Simulation summary

- bare TiN(100), reaction [C2H6N]* + WCl5 → Cl* + [C2H6N]WCl4* at a full inhibitor layer of bis(dimethylamino)dimethylsilane (bound by SiMe2(NMe2)2 → SiC4H12N* + C2H6N*; 1.1 per nm²), 1.78 nm² cell: rev-vdW-DF2//r2SCAN+rVV10 (remark: not checked against measurements; in the adsorbed product the ligand only bridges to the surface; its electronic state is in doubt; other bonds change too) energy change of reaction from isolated reactants to adsorbed products -4.07 eV